Calculated properties

Task: estimate the ωB97M-V//ωB97X-D3(BJ) result for the gas-phase fragmentation of NHBr⁺ to Br⁺ and neutral NH (remark: not checked against measurements; a ground state's spin is unsure).
Answer: dissociation energy at 0 K 3.64 eV

Q: What does PBE0-D3(BJ)//ωB97X-D3(BJ) give for the gas-phase silylation reaction RhCl(CO)2 + Si2Cl6 → Rh(SiCl3)(CO)2 + SiCl4 (remark: not checked against measurements)?
A: The transition-state enthalpy at 298 K (relative to the separated reactants, singlet path, step 1 of 2) is -14.5 kJ/mol.

Task: estimate the PBEsol ΔSCF on r2SCAN+rVV10 geometries result for a surface Mo atom (bonded to O and 10 Mo, and to N of the adsorbate; 1.0 Å below the adsorbate-free surface's top heavy atom) beside intact adsorbed aniline on Mo(110), with half a layer of O in threefold hollows (2×1) (coverage 0.89 per nm²) (remark: its lab check passed, but had no case like this).
Answer: core-level Mo 3d5/2 binding energy (from the Fermi level, calibrated to one measured line) 228.08 eV and core-level Mo 3d5/2 binding-energy shift (relative to the substrate's own line) 0.18 eV

Q: What does HSE give for wurtzite-type Al0.67Sc0.33N containing Ti at 6.25% of cation sites and charge-balancing cation vacancies at 2.08% of cation sites (unstressed, disorder represented by a single Al28Sc16Ti3N48 quasirandom cell) (remark: the same calculation in r2SCAN+rVV10 missed its lab check)?
A: The optical permittivity perpendicular to c is 4.99 and the optical permittivity along c is 5.26.

Q: What does r2SCAN with a full core hole give for an O atom (neighbours Zn at 1.92 Å (which has 4 O), In at 2.07 Å (6 O), In at 2.11 Å (6 O)) in amorphous In-Ga-Zn oxide (In:Ga:Zn = 10:1:1) (defect-free, quenched sample 3, 1 eV broadening, energy scale calibrated to ZnO's measured peak) (remark: not checked against measurements; a learned potential made the glass)?
A: The peak cross-section of the O K-edge absorption (1st of 3 peaks) is 0.78 Mb, the peak cross-section of the O K-edge absorption (2nd of 3 peaks) is 0.60 Mb and the peak cross-section of the O K-edge absorption (3rd of 3 peaks) is 0.87 Mb.

Task: estimate the r2SCAN+rVV10 on rescaled rev-vdW-DF2 geometries result for F in place of one Si atom 3.0 Å below the Co/Si-terminated CoSi(100) surface (F relaxes off the site) (remark: the same calculation in rev-vdW-DF2 missed its lab check on pure metals; the slab may have a lower magnetic state; the clean slab may be magnetic).
Answer: substitution energy (F taken from gaseous HF minus ½ H2, Si returned to solid Si) 4.23 eV

Q: What does r2SCAN+rVV10 give for MoCl5 adsorbed on a full inhibitor layer of tris(dimethylamino)(methyl)silane (bound by SiMe(NMe2)3 → SiC5H15N2* + C2H6N*; 1.3 per nm²) on bare tungsten(110) (surface cell area 1.48 nm²) (remark: not checked against measurements; the inhibitors move aside, over an unknown barrier)?
A: The molecular adsorption energy (negative if bound) is -3.45 eV.

Q: What does LAK on r2SCAN geometries give for an H atom (of a hydroxyl; nearest O at 0.977 and 1.93 Å; its O has Zn at 2.00 Å (which has 4 O), Ga at 2.17 Å (5 O), In at 2.17 Å (5 O)) at interstitial H (charge -1; as a hydroxyl; nearest metals Zn at 2.3 Å, In at 2.6 Å, In at 2.7 Å, In at 2.8 Å and Ga at 2.9 Å) in low-density a-InGaZnO4 model with ρ = 4.75 g·cm⁻³ (remark: such values missed their lab check, which had only other elements; a learned potential made the glass; metals trap two of the electrons, and in HSE06 such forms are almost never as stable as charge +1; includes a lasting rearrangement of the glass)?
A: The quadrupole coupling C_Q of ²H is 0.253 MHz and the field-gradient asymmetry η is 0.04.

Task: estimate the r2SCAN+rVV10 result for wurtzite-structure Al0.83Sc0.17N with 2.08% of its cation sites occupied by Y (unstressed, disorder represented by a single Al39Sc8YN48 quasirandom cell) (remark: not checked against measurements).
Answer: lattice constant a 3.192 Å and lattice constant c 5.022 Å

Task: estimate the HSE result for a substitutional Si impurity at the Ti site (Si_Ti) in cubic SrTiO3 (Pm-3m, No. 221) (chemical potentials referenced to the elemental phases) (remark: a hybrid suits this metal reservoir poorly; not checked against measurements).
Answer: formation energy with Fermi level in mid gap 2.24 eV, most stable charge with Fermi level in mid gap 0.00 e, formation energy with Fermi level at valence band top (charge +2) 0.76 eV and formation energy with Fermi level at valence band top (charge 0) 2.24 eV

Task: estimate the dielectric-dependent range-separated hybrid r2SCAN result for P on Se's site in free-standing monolayer PdSe2 (pentagonal) (remark: such values missed their lab check).
Answer: transition level above valence band (+1/0) 0.49 eV, transition level below conduction band (+1/0) 2.31 eV, transition level relative to the vacuum level (+1/0) -5.81 eV, transition level above valence band (0/-1) 1.91 eV, transition level below conduction band (0/-1) 0.89 eV and transition level relative to the vacuum level (0/-1) -4.39 eV

Q: What does PBE0-D3(BJ)//ωB97X-D3(BJ) give for the gas-phase dissociative electron attachment e⁻ + BH(NH2)2 → BH(NH2) + NH2⁻ (remark: not checked against measurements)?
A: The thermochemical threshold energy at 0 K is 4.85 eV.